ScNbS4 (C2/m) | hybrid DFT (HSE06) | calculated band gap: 0.35 eV
monoclinic LiSiS$_2$ (#10) | DFT (r2SCAN) | calculated band gap: 2.33 eV